When P_i migration in cubic AuAl2 in Fm-3m (host Au pushed off its site and replaced by P in the relaxed initial state) is calculated with r²SCAN+rVV10 + harmonic transition-state theory on rescaled r²SCAN geometries and vibrations (remark: not checked against measurements; the lowest interstitial has a host atom off its site, which may take a high barrier to reach; in the undisturbed crystal it would dissolve less, bind to vacancies more strongly and perhaps move faster; most of the impurity would be trapped at vacancies, so a measured diffusivity would be lower; reaching this path from the most stable site may cost more), the log10 of the diffusivity in m²/s (100 °C) is -22.4, the log10 of the diffusivity in m²/s (400 °C) is -15.4, the log10 of the diffusivity in m²/s (800 °C) is -12.1, the activation energy of diffusion (Arrhenius slope at 400 °C) is 1.18 eV and the log10 of the diffusion prefactor D0 in m²/s (400 °C) is -6.5. When Cl migration by the interstitial mechanism in MoP in P-6m2 (on the way Cl takes a site of P and pushes that atom out, in the slowest direction, within the (001) plane) is calculated with PBEsol + harmonic transition-state theory on rescaled r²SCAN geometries and vibrations (remark: not checked against measurements; the small cell strains the saddle, raising its energy; one saddle of the network is mostly a move of host atoms, with an assumed prefactor; most of the impurity would be trapped at vacancies, so a measured diffusivity would be lower; reaching this path from the most stable site may cost more), the log10 of the diffusivity in m²/s (100 °C) is -40.1, the log10 of the diffusivity in m²/s (400 °C) is -24.8, the log10 of the diffusivity in m²/s (800 °C) is -17.7, the activation energy of diffusion (Arrhenius slope at 400 °C) is 2.54 eV and the log10 of the diffusion prefactor D0 in m²/s (400 °C) is -5.8. We ran r²SCAN+rVV10 + harmonic transition-state theory on rescaled r²SCAN geometries and vibrations on Br migration by the interstitial mechanism in NiSi in Pnma (at rest Br takes a site of Si and pushes that atom out, in the slowest direction, along [001]) (remark: not checked against measurements; the small cell strains the interstitial, raising its energy; the small cell strains the saddle, raising its energy; one saddle of the network is mostly a move of host atoms, with an assumed prefactor; most of the impurity would be trapped at vacancies, so a measured diffusivity would be lower; reaching this path from the most stable site may cost more) and found that its log10 of the diffusivity in m²/s (100 °C) is -37.6, its log10 of the diffusivity in m²/s (400 °C) is -23.9, its log10 of the diffusivity in m²/s (800 °C) is -17.7, its activation energy of diffusion (Arrhenius slope at 400 °C) is 2.25 eV and its log10 of the diffusion prefactor D0 in m²/s (400 °C) is -7.1. When one fluorine atom introduced into the amorphous W2C structure (averaged over structural models, excluding tunneling) is calculated with RPBE + harmonic transition-state theory on rescaled r²SCAN geometries and vibrations (remark: not checked against measurements; the glass itself settled at a site, which makes this unsure; a most stable site has a host atom moved to another place, and a lower one may have been missed; the search's rougher settings may have chosen the wrong site or path; the chain of hops may not join up in DFT; an unconverged hop may be higher; for H in metallic glasses such barriers are mostly above the measured ones; a learned potential made the glass; may be off by several orders of magnitude), the log10 of the diffusivity in m²/s (25 °C) is -52.6, the log10 of the diffusivity in m²/s (100 °C) is -43.4 and the log10 of the diffusivity in m²/s (400 °C) is -27.1. When Br_i migration in tetragonal TiAl in P4/mmm (along the [001] axis of maximum diffusivity) is calculated with r²SCAN+rVV10 + harmonic transition-state theory on rescaled r²SCAN geometries and vibrations (remark: not checked against measurements; run without spin, though r2SCAN would give the crystal moments; most of the impurity would be trapped at vacancies, so a measured diffusivity would be lower), the log10 of the diffusivity in m²/s (100 °C) is -29.1, the log10 of the diffusivity in m²/s (400 °C) is -18.7, the log10 of the diffusivity in m²/s (800 °C) is -13.9, the activation energy of diffusion (Arrhenius slope at 400 °C) is 1.72 eV and the log10 of the diffusion prefactor D0 in m²/s (400 °C) is -5.9. When He_i migration in cubic Ni3Al in Pm-3m is calculated with PBEsol + harmonic transition-state theory on rescaled r²SCAN geometries and vibrations (remark: not checked against measurements; run without spin, though r2SCAN would give the crystal moments; most of the impurity would be trapped at vacancies, so a measured diffusivity would be lower), the log10 of the diffusivity in m²/s (100 °C) is -16.0, the log10 of the diffusivity in m²/s (400 °C) is -11.4, the log10 of the diffusivity in m²/s (800 °C) is -9.3, the activation energy of diffusion (Arrhenius slope at 400 °C) is 0.76 eV and the log10 of the diffusion prefactor D0 in m²/s (400 °C) is -5.8. We ran RPBE + harmonic transition-state theory on rescaled r²SCAN geometries and vibrations on C_i migration in orthorhombic TiSi2 in Cmcm (along the [001] axis of maximum diffusivity) (remark: not checked against measurements; most of the impurity would be trapped at vacancies, so a measured diffusivity would be lower) and found that its log10 of the diffusivity in m²/s (100 °C) is -27.0, its log10 of the diffusivity in m²/s (400 °C) is -17.6, its log10 of the diffusivity in m²/s (800 °C) is -13.2, its activation energy of diffusion (Arrhenius slope at 400 °C) is 1.57 eV and its log10 of the diffusion prefactor D0 in m²/s (400 °C) is -5.8. When S_i migration in orthorhombic Mo2C in Pbcn (resting configuration: S substituting for C, displaced C atom pushed off its site, minimum-diffusivity direction [010]) is calculated with PBEsol + harmonic transition-state theory on rescaled r²SCAN geometries and vibrations (remark: not checked against measurements; the lowest interstitial has a host atom off its site, which may take a high barrier to reach; in the undisturbed crystal it would dissolve less, bind to vacancies more strongly and perhaps move faster; one saddle of the network is mostly a move of host atoms, with an assumed prefactor; most of the impurity would be trapped at vacancies, so a measured diffusivity would be lower; reaching this path from the most stable site may cost more), the log10 of the diffusivity in m²/s (100 °C) is -43.2, the log10 of the diffusivity in m²/s (400 °C) is -27.1, the log10 of the diffusivity in m²/s (800 °C) is -19.6, the activation energy of diffusion (Arrhenius slope at 400 °C) is 2.68 eV and the log10 of the diffusion prefactor D0 in m²/s (400 °C) is -7.0. When I migration by the interstitial mechanism in OsAl in Pm-3m (at rest I takes a site of Al and pushes that atom out) is calculated with PBEsol + harmonic transition-state theory on rescaled r²SCAN geometries and vibrations (remark: not checked against measurements; the lowest interstitial has a host atom off its site, which may take a high barrier to reach; the small cell strains the interstitial, raising its energy; the small cell strains the saddle, raising its energy; one saddle of the network is mostly a move of host atoms, with an assumed prefactor; most of the impurity would be trapped at vacancies, so a measured diffusivity would be lower; reaching this path from the most stable site may cost more), the log10 of the diffusivity in m²/s (100 °C) is -23.9, the log10 of the diffusivity in m²/s (400 °C) is -16.6, the log10 of the diffusivity in m²/s (800 °C) is -13.2, the activation energy of diffusion (Arrhenius slope at 400 °C) is 1.22 eV and the log10 of the diffusion prefactor D0 in m²/s (400 °C) is -7.5. We ran PBEsol + harmonic transition-state theory on rescaled r²SCAN geometries and vibrations on Ar_i migration in hexagonal WC in P-6m2 (Ar sits on an C site and kicks that C out at equilibrium, in the fastest direction, diffusion close to isotropic) (remark: not checked against measurements; the small cell strains the interstitial, raising its energy; the small cell strains the saddle, raising its energy; most of the impurity would be trapped at vacancies, so a measured diffusivity would be lower) and found that its log10 of the diffusivity in m²/s (100 °C) is -48.4, its log10 of the diffusivity in m²/s (400 °C) is -29.6, its log10 of the diffusivity in m²/s (800 °C) is -21.0, its activation energy of diffusion (Arrhenius slope at 400 °C) is 3.11 eV and its log10 of the diffusion prefactor D0 in m²/s (400 °C) is -6.4. When I migration by the interstitial mechanism in Ti2N in P42/mnm (in the fastest direction, along [001]) is calculated with RPBE + harmonic transition-state theory on rescaled r²SCAN geometries and vibrations (remark: not checked against measurements; the lowest interstitial has a host atom off its site, which may take a high barrier to reach; in the undisturbed crystal it would dissolve less, bind to vacancies more strongly and perhaps move faster; the small cell strains the interstitial, raising its energy; the small cell strains the saddle, raising its energy; one saddle of the network is mostly a move of host atoms, with an assumed prefactor; most of the impurity would be trapped at vacancies, so a measured diffusivity would be lower; reaching this path from the most stable site may cost more), the log10 of the diffusivity in m²/s (100 °C) is -13.7, the log10 of the diffusivity in m²/s (400 °C) is -11.0, the log10 of the diffusivity in m²/s (800 °C) is -9.8, the activation energy of diffusion (Arrhenius slope at 400 °C) is 0.45 eV and the log10 of the diffusion prefactor D0 in m²/s (400 °C) is -7.7. We ran r²SCAN + harmonic transition-state theory on S migration by the interstitial mechanism in TiSi in Pnma (in the fastest direction, along [010]) (remark: not checked against measurements; most of the impurity would be trapped at vacancies, so a measured diffusivity would be lower) and found that its log10 of the diffusivity in m²/s (100 °C) is -26.2, its log10 of the diffusivity in m²/s (400 °C) is -17.3, its log10 of the diffusivity in m²/s (800 °C) is -13.2, its activation energy of diffusion (Arrhenius slope at 400 °C) is 1.47 eV and its log10 of the diffusion prefactor D0 in m²/s (400 °C) is -6.3.